Simulation summary

Calculations on Sn2K2O3 in P42/nnm, tetragonal with HSE06 hybrid DFT yield a calculated energy gap of 1.9 eV.
Calculations on Zr2CsN3 in P-3m1, trigonal with r2SCAN meta-GGA yield a modulus of rigidity (G) of 75 GPa and a tensile modulus of 189 GPa.
Calculations on Ga2SiSe5 in C2221, orthorhombic with HSE06 hybrid DFT yield a calculated energy gap of 1.8 eV.
Calculations on Zr4ZnN5 in P2/m, monoclinic with r2SCAN-L yield a V/N of 14 Å^3/atom.
Calculations on NbZrHf2RbN5 in R3m, rhombohedral with r2SCAN meta-GGA yield an enthalpy of formation of -1.5 eV atom⁻¹.
With r2SCAN meta-GGA, we obtain for the (10-10) surface plane of Re2Zr3Si3C in P63/mcm, hexagonal a work function Φ of 4.6 eV.
Calculations on the (110) surface plane of AuPdY in I4mm, tetragonal with RPBE yield a RPBE adsorption energy of O of 0.34 eV, an energy of adsorption of CO (GGA-RPBE) of -0.72 eV and a difference in adsorption energy (O minus CO) calculated with the RPBE functional of 1.06 eV.
With r2SCAN meta-GGA, we obtain for cubic PtBaAs a ρ of 8.75 g/cm3, a decomposition energy (negative if stable) of -107 meV per atom, a crystal binding energy relative to isolated atoms of 4.69 eV atom⁻¹ and a Fermi-level density of states of 0.28 per eV per atom.
With r2SCAN+rVV10, we obtain for V_Zn⁰ in Zn5P2Se2 in P-4m2, tetragonal (Zn-rich) a defect formation energy of 0.5 eV.
With HSE06 with spin-orbit coupling, we obtain for CuLuS2 in P3m1, trigonal a minimum direct gap minus fundamental gap from HSE06 with spin-orbit coupling of 0.68 eV and a SOC-induced band gap narrowing (HSE06) of 0.02 eV.
Calculations on Ga2PtIrMg3Li in P-3m1, trigonal (no spin) with r2SCAN+rVV10 yield an enthalpy of formation of -0.5 eV atom⁻¹.
Calculations on Al3VO6 in P-1 with r2SCAN+U yield a ρ of 4.23 g/cm3 and a decomposition energy (negative if stable) of 26 meV per atom.
With HSE06 hybrid DFT, we obtain for K2SnCl4·H2O in Pnma a calculated energy gap of 4.3 eV.
Calculations on W3TaCuSe2S6 in P63mc, hexagonal with r2SCAN+rVV10 yield a K0 of 77 GPa.
Calculations on VMnSn2Sb2 in F222 with r2SCAN+rVV10 yield a V/N of 20 Å^3/atom.
With r2SCAN meta-GGA, we obtain for Sn4Co7Zr4 in P-43m, cubic a largest atomic magnetic moment of 1.41 Bohr magnetons, a saturation magnetisation μ_0M_s of 0.32 T, a magnitude of the spin polarization at the Fermi level of 14 % and an energy of the lowest non-ferromagnetic order relative to the ferromagnetic state of 11 meV per magnetic atom.
Calculations on the (100) surface plane of CuZrSi in Pnma, orthorhombic with r2SCAN meta-GGA yield a surface formation energy of 2.2 J/m^2.
Calculations on Sn6PrLa in Amm2, orthorhombic with r2SCAN meta-GGA yield a ρ of 7.07 g/cm3, a decomposition energy (negative if stable) of -5 meV per atom and a Fermi-level density of states of 0.36 per eV per atom.
Calculations on Ba24AuZr5O36 in P1 with r2SCAN0 yield a calculated energy gap of 3.0 eV.
With r2SCAN meta-GGA, we obtain for Sn8NiCa4P8 in R-3m, rhombohedral a modulus of rigidity (G) of 36 GPa and a tensile modulus of 89 GPa.
With r2SCAN meta-GGA, we obtain for Ni4ZrHf3 in Pmm2, orthorhombic an enthalpy of formation of -0.5 eV atom⁻¹.
With r2SCAN meta-GGA, we obtain for Li4OCl2 in I4/mmm, tetragonal a total magnetic moment per atom of 0.0 Bohr magnetons per atom.
With r2SCAN meta-GGA, we obtain for SnFe4Sb in P-62m, hexagonal a ρ of 6.95 g/cm3, a decomposition energy (negative if stable) of 134 meV per atom, a crystal binding energy relative to isolated atoms of 3.95 eV atom⁻¹ and a Fermi-level density of states of 0.43 per eV per atom.
With r2SCAN meta-GGA, we obtain for Cu2NaRbTe2 in P-3m1, trigonal a calculated energy gap of 1.0 eV.